Simulation summary

gaseous Mo(CH3O)2Cl2
functional: PBE0-D3(BJ)//ωB97X-D3(BJ)
remark: the singlet is spin-contaminated, so the true gap may be twice this
S–T gap (E_singlet − E_triplet): 35.1 kJ/mol

gaseous MoBrCl3
functional: ωB97M-V//ωB97X-D3(BJ)
remark: the singlet is spin-contaminated, so the true gap may be twice this
S–T gap (E_singlet − E_triplet): 33.8 kJ/mol

gaseous Rh((CH3)3CNH)Cl2
functional: PW6B95-D3(BJ)//ωB97X-D3(BJ)
remark: a ground state's spin is unsure
S–T gap (E_singlet − E_triplet): -5.2 kJ/mol

gaseous Ru(CH3C(O)CHC(CH2)O)(acac)2, acac: acetylacetonate
functional: r2SCAN-D4//ωB97X-D3(BJ)
remark: the singlet is spin-contaminated, so the true gap may be twice this
S–T gap (E_singlet − E_triplet): 8.4 kJ/mol